DFT results

We ran rev-vdW-DF2 on CF3 on Ir(100) and found that its shortest bond from adsorbate C to surface Ir is 2.08 Å and its longest F-C bond length within the adsorbate is 1.37 Å.